First-principles data

Q: What does LAK + Landauer transport give for the Ag-doped Σ7 (321)[$\bar{1}$11] symmetric tilt grain boundary of fcc Rh (substituting for Rh, 1.23 solute atoms per nm²) (remark: the same calculation in r2SCAN missed its lab check on pure metals' clean boundaries; may not be converged)?
A: The ΔRA relative to the clean boundary is 0.008 fΩ m², the area-specific resistance is 0.502 fΩ m², the average electron reflection coefficient is 53.9 % and the areal Landauer conductance is 1.073 ×10¹⁵ S/m².

Q: What does r2SCAN+rVV10 give for a surface Co atom (bonded to 7 Si, and to O and Ru of the adsorbate; 0.7 Å below the adsorbate-free surface's top heavy atom) beside reacted RuO4 (split into O3Ru (on Co and Si) and O (on Co and Si)) on bare CoSi2(111), ending in a Si-Co-Si trilayer (coverage 0.91 per nm²) (remark: other products may be lower)?
A: The shortest Co–Si bond is 2.27 angstrom, the length of the longest cobalt–silicon bond is 2.58 angstrom, the d(Co–O_ads) is 2.15 angstrom and the d(Co–Ru_ads) is 2.59 angstrom.

Task: estimate the HSE06 ΔSCF on r2SCAN+rVV10 geometries result for an N atom (bonded to 2 C and Hf, and to Hf of the surface; one of 2 alike) of intact adsorbed Hf(NMe2)4 on fluorinated monoclinic HfO2(001), with 7.6 bridging F per nm² (coverage 0.95 per nm²) (remark: not checked against measurements; one of several forms of this termination; the surface is metastable, as it has a lower form).
Answer: ΔE$_B$(N 1s) vs. N bonded to 2 C and 1 Hf in Hf(NMe2)4(g) 0.71 eV

Q: What does TASK give for V_C near the Al$_2$O$_3$/4H-SiC(0001) interface (5.9 Å into the 4H-SiC from interface 2, the C face, (000-1), of 4H-SiC against Al2O3, at a site bonded to 4 Si) (remark: one site in one model; the same calculation in HSE06 missed its lab check)?
A: The defect level (+2/+1) above E$_V$ of 4H-SiC is 1.31 eV, the defect level (+1/0) above E$_V$ of 4H-SiC is 1.40 eV and the defect level (0/-2) above E$_V$ of 4H-SiC is 2.49 eV.

Task: estimate the r2SCAN ΔSCF on r2SCAN+rVV10 geometries result for a C atom (in C5H5Mg; bonded to H, 2 C and Mg; one of 5 alike) of the adsorbed product of the step O-H* + MgCp2 → O-Mg(C5H5)* + CpH on Ge(100)-(2×1) slab with one OH at the same end of every dimer in a row and one H at the opposite end (coverage 0.78 per nm²) (remark: its lab check passed, but had no case like this; the product may have lower forms).
Answer: C 1s binding energy (referenced to the vacuum level of the adsorbate-free surface, calibrated to one measured line) 288.62 eV

Task: estimate the RPBE ΔSCF on r2SCAN+rVV10 geometries result for a C atom (bonded to O and Mo; one of 2 alike) of intact adsorbed Mo(CO)6 on pristine Ta(110) (coverage 0.81 per nm²) (remark: not checked against measurements).
Answer: C 1s core-level shift (work function of the adsorbate-free surface added) with respect to C bound to O and Mo in gaseous molybdenum hexacarbonyl -2.78 eV

Task: estimate the binary-encounter-Bethe (BEB) theory on Hartree-Fock orbitals with an ωB97M-V threshold result for gaseous Bi(vinyl) (name: vinylbismuth) (remark: this method missed its lab check).
Answer: peak total electron-impact ionisation cross-section 10.2 Å²

Q: What does r2SCAN+rVV10 give for the band of the symmetric C-H stretch of CH3 bonded to Al and Ir (one mode per cell) at the reacting site before the step Cl* + AlMe2* → AlMe2Cl (earlier: AlMe2Cl monomer dissociates at its bond to Cl) on bare Ir(111) surface (1.0 nm² cell)?
A: The mean internuclear distance r of the bonds taking part in the stretch is 1.100 angstrom and the longitudinal Cartesian force constant between the bonded atoms is 28.5 eV/Å².

Task: estimate the r2SCAN+rVV10 result for a gain peak (mostly the antisymmetric C-H stretch of CH3 bonded to N) in the infrared difference spectrum (after less before, reacting groups only, field normal to the surface, 20 cm-1 line width) of the step SiMe3(NMe2) → SiMe3* + NMe2* on W(110) bearing 0.5 ML O at threefold hollow sites in a (2×1) arrangement (1.1 nm² cell) (remark: not checked against measurements; the product may have lower forms).
Answer: increase in infrared intensity per cell (equivalent single line of the same height) 14 km/mol

Task: estimate the r2SCAN with HSE06 band edges + a polaron self-interaction correction result for Ca replacing Al in ordered Sc$_{0.125}$Al$_{0.875}$N in Cm, monoclinic (an ordered alloy, on the 2a site with 4 N neighbours at a mean 1.91 Å) (remark: the host's gap may be too narrow; this method missed its lab check).
Answer: transition level ε(0/-1) measured from the VBM 1.37 eV and transition level ε(0/-1) measured down from the CBM 3.98 eV

Task: estimate the r2SCAN ΔSCF on r2SCAN+rVV10 geometries result for an F atom (bonded to C; one of 3 alike) of intact adsorbed CF3COOH on bare monoclinic ZrO2(-111) (coverage 0.75 per nm²) (remark: not checked against measurements; at best metastable, as a reacted form is lower; a bond of the surface opens).
Answer: F 1s BE shift (reference: F attached to C in CF$_3$COOH vapor) -1.81 eV, initial-state contribution to the fluorine 1s chemical shift from fluorine bonded to carbon in CF$_3$COOH vapour -0.69 eV and F 1s core-level shift minus its initial-state part, relative to F bonded to C in gas-phase CF$_3$COOH -1.12 eV

Task: estimate the LAK on r2SCAN geometries result for α-Ga$_2$O$_3$ (R-3c) with a 6.25% In fraction on the Ga sublattice (2.6×10²¹ cm⁻³) (periodic array of neutral dopants, at the undoped r2SCAN lattice, no spin-orbit coupling) (remark: not checked against measurements).
Answer: number of itinerant carriers in the host bands per dopant 0.00

Task: estimate the HISS result for Ru replacing Zn in wurtzite zinc(II) oxide in P6$_3$mc, hexagonal (net spin 0 μB at charge +2 and 1 μB at charge +1, in a metastable form at charge +1) (remark: a lower electronic state was found; such barriers missed their lab check, and real ones can be far lower).
Answer: ΔE$_b$ for e⁻ capture (Marcus), initial charge state +2 0.00 eV, ΔE$_b$ for hole capture, q = +1 (classical, from potential energy curves along the configuration coordinate) 0.14 eV and Marcus-theory energy barrier to hole capture, initial charge +1 0.11 eV

Q: What does r2SCAN give for the F-Pt pair (F$_{\mathrm{i}}$–Pt$_{\mathrm{Si}}$) in diamond cubic silicon in Fd$\bar{3}$m, cubic (net spin 0 μB at charge +1 and 1 μB at charge 0, in a metastable form at charge +1) (remark: from an extrapolated curve; such barriers missed their lab check, and real ones can be far lower)?
A: The classical barrier to electron trapping by the defect in charge state +1, from configuration-coordinate curves is 0.22 eV and the ΔE$_b$ for hole capture, q = 0 (classical, from potential energy curves along the configuration coordinate) is 0.32 eV.

Task: estimate the HSE06 + one-dimensional multiphonon theory result for the Ca-Be pair (Ca$_{\mathrm{Ga}}$–Be$_{\mathrm{Ga}}$) in wurtzite gallium(III) nitride in P6$_3$mc, hexagonal (net spin 1 μB at charge -1 and 0 μB at charge -2) (remark: the pair isn't bound at some charges; depends on where the coupling is taken; such values missed their lab check badly, and real capture can be far faster).
Answer: electron capture cross section by direct multiphonon emission at room temperature for the defect in charge state -1 6.7e-22 cm², electron capture cross section by direct multiphonon emission at 150 K for the defect in charge state -1 5.1e-23 cm², electron capture cross section by direct multiphonon emission at 450 K for the defect in charge state -1 5.1e-21 cm², C$_n$ (300 K, direct multiphonon capture, defect charge q = -1 before capture) 1.7e-14 cm³/s and activation energy of the electron capture cross-section near 300 K, charge state -1 0.12 eV

Q: What does r2SCAN molecular dynamics give for the recoil ejection of SiF from the surface of initially bare α-quartz SiO2(0001), closed by siloxane bridges, then modified (added HF: 0.7 per nm²) (kick along the outward normal to the group SiF as a whole, which has 3 Si-O bonds to the surface and whose Si lies 1.52 Å below the highest atom, 1.44 nm² cell at 0 K, one trajectory after a recoil of 23.94 eV)?
A: The net potential-energy increase ΔE$_p$ after 58.77 fs is 17.73 eV, the net potential-energy increase ΔE$_p$ after 71.03 fs is 17.59 eV and the net potential-energy increase ΔE$_p$ after 84.41 fs is 18.72 eV.

Task: estimate the r2SCAN+rVV10 result for the reaction Ti(CH3COO)2* + CH3COOH(g) → Ti(CH3COO)3* + H* (on O) at a top Ti atom (originally bonded to 5 O) on bare anatase TiO2(101) (1.55 nm² cell) (remark: not checked against measurements; a state may be metastable).
Answer: reaction energy ΔE for taking up the ligand -1.15 eV

Task: estimate the r2SCAN-D4//ωB97X-D3(BJ) result for gaseous Ru(SiH2Cl)Cl3.
Answer: singlet–triplet splitting E(S) − E(T) 9.7 kJ mol⁻¹

Q: What does HSE06 give for the W-Al pair (W$_{\mathrm{Hf}}$–Al$_{\mathrm{Zr}}$) in ordered Hf$_{0.5}$Zr$_{0.5}$O$_2$ in Pc, monoclinic (polar orthorhombic phase, Hf and Zr in alternate (001) planes, charge +2, spin 1/2, about C1 symmetry, nucleus: O with 1 W at 1.97 Å and 2 Zr at 2.09 to 2.39 Å, 2.7 Å from the atom with the most spin)?
A: The oxygen-17 hyperfine interaction tensor eigenvalue closest to zero is -0.78 MHz, the ¹⁷O principal hyperfine coupling constant (middle by magnitude) is -0.86 MHz, the principal component of A(¹⁷O) with the largest absolute value is -21.7 MHz and the core-polarization contribution to the ¹⁷O isotropic hyperfine coupling constant is 5.76 MHz.

Q: What does DD-RSH-CAM give for interstitial P in B4C in Cm?
A: The nearest-neighbor P-B distance (charge state +1) is 1.84 angstrom.

Q: What does RPBE on rescaled r2SCAN geometries give for a suspended (100)-oriented film, 0.44 nm in thickness, of tantalum mononitride in Fm$\bar{3}$m, cubic (2 atomic layers)?
A: The N(E$_F$) is 0.568 states/(eV atom).

Q: What does r2SCAN on HSE06 geometries give for Co replacing Hf in hafnium orthosilicate in I4$_1$/amd, tetragonal (charge +1, spin 3, about C1 symmetry) (remark: a lower, rearranged state exists; the ground state is unsure)?
A: The spin population summed over all Co atoms is 3.15 electrons, the spin population summed over all Hf atoms is -0.02 electrons, the spin population summed over all O atoms is 2.88 electrons and the spin population summed over all Si atoms is -0.01 electrons.

Task: estimate the DD-PBE0 on HSE06 geometries result for Mn replacing Si in zinc blende Si$_{0.5}$Ge$_{0.5}$ (an ordered alloy, charge -1, spin 2, about Cs symmetry, nucleus: Ge with 3 Si at 2.36 to 2.40 Å and 1 Mn at 2.47 Å, 2.47 Å from the atom with the most spin, mean of 2 alike) (remark: may be spin-contaminated; the isotropic part lacks core polarization).
Answer: ⁷³Ge isotropic HF parameter a 6.69 MHz and ⁷³Ge dipolar hyperfine constant T (A∥ = a$_{iso}$ + 2T) 0.57 MHz

Q: What does rev-vdW-DF2//r2SCAN+rVV10 give for the PH$_3$/amorphous Al$_2$O$_3$ adsorption system with a bare substrate (coverage 0.90 per nm², intact) (remark: not checked against measurements; one small patch, and a learned potential made the glass)?
A: The adsorbate binding energy E$_b$ (more negative = stronger binding) is -0.77 eV.

Task: estimate the r2SCAN+rVV10 on rescaled r2SCAN geometries result for interstitial He in Pd in Fm-3m (another low site, He next to 3 Pd, 1.42 Å from the nearest ideal Pd site) (remark: not checked against measurements; run without spin, though r2SCAN would give the crystal moments).
Answer: E − E$_{ref}$ (no ZPE, ref. = most stable site in r2SCAN, with He adjacent to 6 Pd) 0.13 eV

Q: What does r2SCAN ΔSCF on HSE06 geometries give for an O atom (bonded to 4 Al at 1.86 to 1.95 Å; 5.0 Å from the defect's centre; 5.2 Å into the amorphous Al2O3 from the interface) at an O vacancy (charge +2; 1.9 Å into the amorphous Al2O3 from the interface) in a stack of amorphous Al$_2$O$_3$ layer on a bixbyite-structured In$_2$O$_3$(001) substrate (remark: atoms' shifts narrowly missed their lab check; one small model of the interface; includes a wider rearrangement of the stack)?
A: The O 1s core-level shift (CLS) referenced to the same atom in the defect-free cell is 1.50 eV.

Q: What does r2SCAN with HSE06 band edges give for Zr on In's site in InAlP2 in P-4m2 (remark: a further charge may be stable; this method missed its lab check)?
A: The highest thermodynamically stable charge state is 1 e and the lowest charge state that is stable is 0.00 e.

Task: estimate the r2SCAN+rVV10 result for the band of the symmetric N-H stretch of weakly hydrogen-bonded NH2 bonded to Si (5 modes per cell) at the reacting site after the step N-H* + MoF6 → N-MoF5* + HF on β-Si$_3$N$_4$(0001) with surface densities of 6.0 nm⁻² for NH$_2$ and 6.0 nm⁻² for NH (1.5 nm² cell) (remark: such values missed their lab check in r2SCAN+rVV10; other bonds also changed, which the equation doesn't show; the product may have lower forms; rough for a hydrogen-bonded group).
Answer: anharmonic frequency (Morse estimate) 3359 cm-1

Task: estimate the r2SCAN result for a Ga atom (bonded to 5 O at 1.85 to 2.33 Å) in amorphous oxide with a metal composition of In:Ga:Zn = 2:3:1 (defect-free, quenched sample 4) (remark: such values missed their lab check; a learned potential made the glass; the sign means little, as η is near 1).
Answer: ⁷¹Ga quadrupolar coupling constant C_Q -15.9 MHz and asymmetry parameter η of the electric field gradient tensor 0.92

Task: estimate the optB88-vdW//rev-vdW-DF2 result for the reaction HI* → H* + I* on Al/Ir-terminated IrAl(110) precovered with 4.9 I per nm² (1.02 nm² cell) (remark: the same calculation in rev-vdW-DF2 missed its lab check on clean surfaces' barriers).
Answer: transition-state energy relative to the adsorbed reactant 0.16 eV and transition-state energy relative to the separately adsorbed products 1.20 eV

Q: What does HSE06 give for an adatom of N on free-standing monolayer 1T-HfSe2 (remark: the same atoms are lower as another defect; such values missed their lab check)?
A: The transition level ε(+1/0) measured from the VBM is 0.42 eV, the transition level ε(+1/0) measured down from the CBM is 0.95 eV and the (+1/0) charge transition level relative to the vacuum level is -5.72 eV.

Q: What does transition-state theory on PBEsol give for a single Sb atom adsorbed at the B step edge (triangular microfacet) of Hf(0001) (remark: the same calculation in r2SCAN+rVV10 missed its lab check on barriers)?
A: The Γ$_{edge}$ per path for hops along the step foot at 25 °C is 350000 s⁻¹, the Γ$_{edge}$ per path for hops along the step foot at 100 °C is 8.1e+06 s⁻¹, the Γ$_{edge}$ per path for hops along the step foot at 250 °C is 2.9e+08 s⁻¹ and the Γ$_{edge}$ per path for hops along the step foot at 400 °C is 2.1e+09 s⁻¹.